Computed values

compound & case & functional & remark & result \\
\hline
Al0.625Ga0.375N/In0.0625Al0.9375N on AlN(0001) & - & HSE06 + spin-orbit coupling & this method failed a lab check: barrier for holes & hole barrier from the first layer into the second 0.108 eV \\
AuZn (110) [Pm-3m]/YNiBi (110) [F-43m] junction & - & r2SCAN+rVV10 & - & shortest distance across 2.49 Å; interface dipole 1.37 eV \\
Fm-3m Ir(111) on R-3m GeSb2Te4(0001) & - & r2SCAN+rVV10 & - & shortest distance across 2.57 Å; interface dipole 1.10 eV \\
Ac (111) [Fm-3m]/CdBr2 (0001) [P63mc] [4H polytype] junction & - & r2SCAN+rVV10 & this method failed a lab check: work of separation & work of separation 0.79 J/m² \\
LaScO3/KTaO3, coherently strained to (001)-oriented LaScO3 & - & a dielectric-dependent hybrid + spin-orbit coupling & - & hole barrier from the first layer into the second -0.062 eV; calculated first layer's gap 6.168 eV; calculated second layer's gap 3.646 eV \\
Pnma Cr3C2(100) on Fddd Sc2Te3(001) & - & r2SCAN+rVV10 with HSE06 band edges & this method failed a lab check: a barrier's change between two metals on one substrate & electron barrier 0.16 eV; hole barrier 0.17 eV \\
H as an interstitial at the interface of Pd(001) on GaAs(001) & 1.56×10¹⁴ per cm² & DFT-HSE06 & an idealized interface; the same calculation in r2SCAN failed its lab check on Si and Ge & electron barrier 0.79 eV; hole barrier 0.56 eV \\
monolayer SnS on Al(100) & - & r2SCAN+rVV10 & - & unrelaxed work of separation 0.526 J/m²; spacing 2.923 Å; work function of the contact 4.439 eV; change of vacuum level on adding the sheet -0.332 eV \\
NiAs (10-10) [P63/mmc]/Cs2O (0001) [R-3m] junction & - & r2SCAN+rVV10 & this method failed a lab check: work of separation & work of separation 0.62 J/m² \\
Sc5Si3/ZnSe (110) Schottky contact & - & r2SCAN with HSE06 band edges & this method failed its lab check & electron barrier 0.41 eV; hole barrier 1.88 eV \\
Ir2Si/Si (001) Schottky contact, with interfacial Sn & - & DFT-r2SCAN & - & interface energy 0.04 J/m² \\
ZrSi2 (021) [Cmcm]/Al (111) [Fm-3m] junction & - & r2SCAN+rVV10 & - & work of separation 2.07 J/m²; shortest distance across 2.41 Å; contact potential 0.77 eV \\